First-principles data

Sr2Ag2PSb (space group P-6m2), +4.5% biaxial strain parallel to (10-10), zero out-of-plane strain; HSE06; strain-induced change in total energy 32.97 meV atom⁻¹; direction-averaged in-plane stress σip (positive for tension) 4.010 GPa
Zn2HgTe3 (space group P1), +2.4% strain along [001], no Poisson relaxation; SevenNet-l3i5+D3(BJ) (machine-learned potential); strain-induced change in total energy 3.521 meV atom⁻¹; longitudinal stress in uniaxial tension (+) or compression (−) 1.696 GPa
ordered Sr0.25Ca0.75Po (space group Pm-3m), +0.5% (110) biaxial strain; PET-MAD-S 1.6 (machine-learned potential); strain-induced change in total energy 0.381 meV atom⁻¹; direction-averaged in-plane stress σip (positive for tension) 0.353 GPa
LaPtPdIn2 (space group P4/nmm), shear strain of +2.25% between the [110] and [001] directions; SevenNet-l3i5 (machine-learned potential); strain-induced change in total energy 0.358 meV atom⁻¹; shear stress τ 0.221 GPa
Sr2TeSeV4O16 (space group C2/m), uniaxial [100] strain of +1%; MACE-MPA-0+D3(BJ) (machine-learned potential); strain-induced change in total energy 0.231 meV atom⁻¹; longitudinal stress in uniaxial tension (+) or compression (−) 0.483 GPa
AuIn2 (space group Fm-3m), shear strain of +1.8% between the [001] and [110] directions; PBEsol; strain-induced change in total energy 0.253 meV atom⁻¹; shear stress τ 0.328 GPa
corundum-type Mg4Ta2O9, +1% (11-20) biaxial strain; SevenNet-0 (machine-learned potential); strain-induced change in total energy 1.783 meV atom⁻¹; direction-averaged in-plane stress σip (positive for tension) 2.530 GPa
GaS (gallium monosulfide) (space group R-3m), uniaxial [11-20] strain of +2.4%; LDA; strain-induced change in total energy 3.578 meV atom⁻¹; longitudinal stress in uniaxial tension (+) or compression (−) 2.303 GPa; direction-averaged hole mass mh (harmonic mean) 0.328 m_e
3R-Lu2CCl2, uniaxial [1-100] strain of +1%; rev-vdW-DF2; strain-induced change in total energy 0.837 meV atom⁻¹; longitudinal stress in uniaxial tension (+) or compression (−) 1.434 GPa
Ca2TeF2 (space group P-3m1), -1.5% (11-20) biaxial strain; PBEsol; strain-induced change in total energy 2.992 meV atom⁻¹; direction-averaged in-plane stress σip (positive for tension) -1.595 GPa
In2GaAlN4 (space group Amm2), uniaxial [100] strain of -0.5%; PET-OMat-S+D3(BJ) (machine-learned potential); strain-induced change in total energy 0.216 meV atom⁻¹; longitudinal stress in uniaxial tension (+) or compression (−) -1.056 GPa
Cd3Hg2Se2Te3 (space group Cm), +0.8% (001) biaxial strain; PBEsol (remark: doubtful: it relaxed to a cell whose proportions differ from the given one's by over 8%); strain-induced change in total energy 0.863 meV atom⁻¹; direction-averaged in-plane stress σip (positive for tension) 0.613 GPa
Cr3Fe (space group Cmcm), -0.8% (001) biaxial strain; MEAM (force field); strain-induced change in total energy 1.783 meV atom⁻¹; direction-averaged in-plane stress σip (positive for tension) -3.064 GPa
LaNd2SnO (space group P4/mmm), +1% (001) biaxial strain; PET-OMat-S (machine-learned potential); strain-induced change in total energy 1.707 meV atom⁻¹; direction-averaged in-plane stress σip (positive for tension) 1.044 GPa
ScO2 (scandium dioxide) (space group C2/m), -1.2% (001) biaxial strain; r2SCAN; strain-induced change in total energy 3.104 meV atom⁻¹; direction-averaged in-plane stress σip (positive for tension) -4.018 GPa
TiCuB (space group P-3m1), -1.5% (0001) biaxial strain; r2SCAN; strain-induced change in total energy 5.492 meV atom⁻¹; direction-averaged in-plane stress σip (positive for tension) -4.874 GPa
CsTiI3 (space group P6_3/mmc), +2% biaxial strain parallel to (10-10), zero out-of-plane strain; MACE-MPA-0 (machine-learned potential); strain-induced change in total energy 3.241 meV atom⁻¹; direction-averaged in-plane stress σip (positive for tension) 0.575 GPa
MgBeMn2Te4 (space group Cm), +4.5% strain along [010], no Poisson relaxation; SevenNet-l3i5 (machine-learned potential) (remark: doubtful); strain-induced change in total energy 10.12 meV atom⁻¹; longitudinal stress in uniaxial tension (+) or compression (−) 2.313 GPa
Pd6NiBi (space group P4/mmm), +2% uniaxial strain along [001], other dimensions held; LDA; strain-induced change in total energy 3.872 meV atom⁻¹; longitudinal stress in uniaxial tension (+) or compression (−) 3.907 GPa
wurtzite magnesium selenide (space group P6_3mc), uniaxial [1-100] strain of -2.25%; PBEsol; strain-induced change in total energy 1.667 meV atom⁻¹; longitudinal stress in uniaxial tension (+) or compression (−) -0.882 GPa
In2Si2O7 (indium pyrosilicate) (space group Fd-3m), shear strain of +3.6% between the [001] and [110] directions; PET-OMAD-S (machine-learned potential); strain-induced change in total energy 3.121 meV atom⁻¹; shear stress τ 2.879 GPa
Si2CGe (space group Pmc2_1), -1.5% (100) biaxial strain; CHGNet 0.3.0 (machine-learned potential) (remark: doubtful: it relaxed to a cell whose proportions differ from the given one's by over 8%); strain-induced change in total energy 3.591 meV atom⁻¹; direction-averaged in-plane stress σip (positive for tension) -2.767 GPa
Hf2TlC MAX phase, uniaxial [0001] strain of +1.5%; PET-OMAD-S (machine-learned potential); strain-induced change in total energy 2.431 meV atom⁻¹; longitudinal stress in uniaxial tension (+) or compression (−) 2.889 GPa
In2Bi3Sb (space group P-6m2), uniaxial [0001] strain of -4.5%; PET-MAD-S 1.6 (machine-learned potential); strain-induced change in total energy 10.97 meV atom⁻¹; longitudinal stress in uniaxial tension (+) or compression (−) -3.432 GPa